First-principles data

At the DFT-r2SCAN level, trigonal BiMgRuO6 (bismuth magnesium ruthenium oxide) (space group P-31c, #163) (evaluated at temperature T = 600 K) shows a κL along a of 2.7 W m-1 K-1, a κL,b of 2.7 W m-1 K-1 and a lattice thermal conductivity along the c axis of 1.4 W m-1 K-1. According to DFT-r2SCAN, AgPtF6 (space group P-1) (at 300 K) has a lattice heat conductivity of 1.9 W m-1 K-1, a lattice thermal conductivity without isotope scattering of 1.9 W m-1 K-1, a κL at 100 nm grain size of 1.7 W m-1 K-1, a phonon thermal diffusivity Dph of 0.75 mm²/s, a volumetric heat capacity at constant volume of 2.54 MJ/(m³ K) and a Cv-weighted anharmonic phonon linewidth as % of frequency of 5.4.